Q: What does HSE give for Bi2MgS4 (C2/m)?
A: The E_f is -0.72 eV/atom.

Task: estimate the r²SCAN result for Sc2Zr6C7 (Fm-3m).
Answer: E_f -0.80 eV/atom